Calculated properties

compound & case & functional & forming Al–Br bond length [Å] & Al–Br Mayer bond order (forming bond) \\
\hline
saddle point for the gas-phase SiBr$_{4}$ + AlI$_{3}$ → SiBr$_{3}$I + AlBrI$_{2}$ ligand-exchange reaction & singlet path & ωB97X-D3(BJ) & 2.41 & 0.72 \\